Simulation summary

[r2SCAN] Mg2CdSc6Zn3 in Cmmm: lowest ω_opt(Γ) (< 0 if imaginary) = 68.34 cm⁻¹
[PET-MAD-S 1.6 (machine-learned potential)] BaLa2Zn3 in P4/mmm: volume = 28.5 Å³/atom